When Ga at the Mo(110)/TiN(001) coincidence interface (most stable site, one solute atom per 0.84 nm², matched at 12:10 surface cells, rotated by 26.2°, TiN strained by -1.9% and -4.1%) is calculated with r2SCAN meta-GGA (remark: an idealized interface, with no sites tried inside the TiN), the solute-to-nearest-Mo distance for the Ga solute is 2.50 angstrom, the solute-to-nearest-Ti distance for the Ga solute is 2.55 angstrom, the solute-to-nearest-N distance for the Ga solute is 3.37 angstrom, the Bader partial charge of the Ga impurity atom is -0.76 e and the V_Vor(Ga solute) is 13.6 Å³.